Computed values

Compound, Space group, Case, Theory, Remark, Result
Sr2AgB2S6, C2/m, -, r2SCAN meta-GGA, doubtful: two programs disagree under PBEsol, unit-cell parameter a 11.62 Å
Ru3Sc4Si, "P4/mmm, tetragonal", "(110) slab, 6.9 Å thick", r²SCAN+SOC, -, work function φ 4.25 eV